First-principles data

Task: estimate the HISS result for a Si3≡Si• dangling bond near the HfO2/Si(001) interface (0.6 Å into the Si from interface 1, the upper (001) face of Si against HfO2, total charge +1, reaction: among the atoms of Si-H + H on an anion, a step that breaks Si-H and O-H and forms Si-H and O-H) (remark: one path at one site in one model; a more direct path may be much lower; the reactants have a lower arrangement; the same calculation in HSE06 missed its lab check).
Answer: activation energy of the forward reaction 1.55 eV

Q: What does ωB97M-V/C-PCM//B3LYP-D4 give for P-O cleavage in PO(OH)2-OPO(OH)2 (cluster model of PSG, etchant: HF2⁻, solvent: water) (with 3 extra explicit water molecules and 1 M etchant, via an associative route other than the lowest route identified) (remark: this method missed its lab check)?
A: The ΔG‡ at 25 °C (maximum rise in G from the reactants or any prior minimum) is 96.2 kJ mol⁻¹.

Q: What does r²SCAN give for C_i at the asymmetric 86° GB (8 -9 1 5)/(4 -3 -1 -15), hcp Ru (site ranked 62 of 84 by stability with a machine-learned interatomic potential (1 = most stable), 0.97 solute atoms/nm²) (remark: not checked against measurements)?
A: The segregation energy E_seg, referenced to the lowest-energy site in bulk Ru (negative means segregation is favorable) is -0.04 eV.

Task: estimate the r²SCAN+rVV10 result for a Cl atom (bonded to Ta, and to Hf of the surface; Cl-Ta 2.53 Å, Cl-surface Hf 2.89 Å) of intact adsorbed TaCl5 on surface-hydroxylated m-HfO2(-111) (2.3 OH_t and 2.3 OH_br per nm²) (coverage 0.76 × 10¹⁴ cm⁻²) (remark: a bond of the surface opens).
Answer: vertical position with respect to the top non-H surface atom prior to adsorption 0.7 angstrom

Q: What does one-shot HSE06 on r²SCAN+rVV10 orbitals and geometries give for a Pca2_1 Hf0.5Zr0.5O2 (110) slab in vacuum (12 cation layers) (bare faces, alternately stacked Hf and Zr planes, polar direction parallel to c) (remark: not checked against measurements; the k-mesh can miss a band edge)?
A: The χ (bulk CBM, two-surface average) is 1.08 eV.

Q: What does RPBE at r²SCAN's lattice give for a defect pair of a sulfur dopant on a carbon site and a nitrogen dopant on a carbon site (S_C–N_C) in 4H-silicon carbide (4H polytype, charge +1, Cs symmetry, local vibrational mode: the highest of 2, in a phonon gap) (remark: its lab check passed, but had no case like this)?
A: The harmonic vibrational frequency (96-site supercell, single k-point) is 676 cm^-1.

Q: What does RPBE//PBE0-D3(BJ) give for the gas-phase reaction CH3C(CH3)NC(CH3)O → CH3C(CH3)NH + CH2CO (remark: not checked against measurements)?
A: The 298 K enthalpy of reaction is 88.8 kJ mol⁻¹.

Q: What does transition-state theory on r²SCAN-D4//ωB97M-V with Lindemann falloff give for the gas-phase reaction Co(Me-amd)2 → CoH(Me-amd) + CH3NC(CH3)NCH2 (Me-amd: N,N'-dimethylacetamidinate) (remark: the same calculation in ωB97M-V missed its lab check on main-group rates; the saddle lies below the separated products; a ground state's spin is unsure; a bond opens before this saddle, over an unknown barrier)?
A: The decadic logarithm of the maximum rate coefficient in s⁻¹ at 300 °C in 100 Pa of N2 is -4.9.